Computed values

At the MACE-MPA-0 (machine-learned potential) level, GeAs$_{2}$CSe$_{5}$ (P3m1) (remark: doubtful: it includes the strain energy of another functional's geometry) shows a formation energy of 0.4 eV/atom.

At the GGA-PBEsol level, intermetallic Co$_{2}$IrAg (Pmm2) shows a formation energy of 0.4 eV/atom.

According to GGA-PBE, intermetallic Mn$_{16}$HgAl$_{12}$ (I$\bar{4}$3m) has a formation energy of 0.1 eV/atom.

According to vdW-DF-C09, CsNiAs2Te7 (C2) (remark: doubtful: it includes the strain energy of another functional's geometry) has a formation energy of 0.0 eV/atom.

According to GGA-PBE, Ag4TeO5 (P-1) (remark: doubtful: it includes the strain energy of another functional's geometry) has a formation energy of -0.3 eV/atom.

At the GGA-PBEsol level, cubic perovskite CsPbBr$_{3}$ shows a formation energy of -1.4 eV/atom.

At the WC level, NaLiLa$_{2}$Hf$_{4}$O$_{12}$ (P1) (remark: doubtful: it includes the strain energy of another functional's geometry) shows a formation energy of -3.3 eV/atom.

According to PBE+U, the europium gadolinium tantalum oxide EuGd$_{2}$Ta$_{2}$O$_{9}$ (I4/mmm) has a formation energy of -3.5 eV/atom.

According to PET-OMat-S (machine-learned potential), TiTa$_{2}$CN$_{2}$ (P$\bar{3}$m1) has a formation energy of -1.1 eV/atom.

According to GGA-PBE, intermetallic MnFePtNi (Pmmm) has a formation energy of -0.2 eV/atom.

According to PET-OMat-S (machine-learned potential), Pb$_{3}$C$_{2}$Ge (P6$_{3}$mc) has a formation energy of 1.2 eV/atom.

At the SevenNet-l3i5 (machine-learned potential) level, Co2PtSi6 (Immm) shows a formation energy of -0.5 eV/atom.